Simulation summary

Calculations on the reaction [C4H9S]* + Si(OH)(OtBu)3 → OH* + [C4H9S]Si(OtBu)3 (Si(OH)(OtBu)3 = tris(tert-butoxy)(hydroxy)silane) at a full inhibitor layer of butanethiol (bound by BuSH → C4H9S* + ½ H2; 6.1 per nm²) on pristine Cu(111) (lateral cell area: 1.48 nm²) with r2SCAN+rVV10 (remark: not checked against measurements; a surface atom is drawn up, over an unknown barrier; an inhibitor lifts off the surface, over an unknown barrier; from a constrained structure, not a true saddle) yield an ETS relative to the separated reactants of 4.65 eV and an ETS − EIS, with the adsorbed state as initial state (IS) of 5.22 eV.